Computed values

At the hybrid DFT (HSE06) level, CsRbHg₂Bi₂ (P4mm) shows a calculated band gap of 0.00 eV.

At the hybrid DFT (HSE06) level, SrCa₂As₂ (P3̄m1) (-2.4% biaxial strain in the (0001) plane) shows a calculated band gap of 2.35 eV.

At the hybrid DFT (HSE06) level, Bi2SiO5 (Cmc21) (+2.4% shear strain between [001] and [010]) shows a calculated band gap of 4.02 eV.

According to rVV10, ordered Al₀.₂₅In₀.₇₅Se₂ (Cm) (remark: doubtful: the gap is so narrow that the bands may be crossed or inverted) has a calculated band gap of 0.10 eV.

According to B1WC, Ca₂PdSe (R3̄m) has a calculated band gap of 0.91 eV.

According to r2SCAN+D3(BJ)-ATM, TiO₂ (Pa3̄) (on the lattice of GeO2) has a calculated band gap of 1.94 eV. Measurements on unstrained TiO2 (anatase, I41/amd) find a band gap of 3.2 eV.

According to hybrid DFT (HSE06), In₅Sn (C2) has a calculated band gap of 0.00 eV.

At the hybrid DFT (HSE06) level, InGaAlN3 (Cm) (+1.6% biaxial strain in the (010) plane, other dimensions held) shows a calculated band gap of 2.18 eV.